DFT results

We ran r2SCAN+rVV10 on Ga₅InN₆ (space group P3m1, No. 156) ((0001)-plane biaxial strain: -0.5%) and found that its directionally averaged hole effective mass (harmonic mean) is 0.601 m_0, its E(ε) − E(0) is 0.750 meV per atom and its mean biaxial stress (tension positive) is -2.031 GPa.

When HgPb₆Se₈Zn (space group P2/m, No. 10) (+2.4% biaxial (001) strain at constant perpendicular cell length) is calculated with PBE, the directionally averaged hole effective mass (harmonic mean) is 0.342 m_0, the E(ε) − E(0) is 6.365 meV per atom and the mean biaxial stress (tension positive) is 1.399 GPa.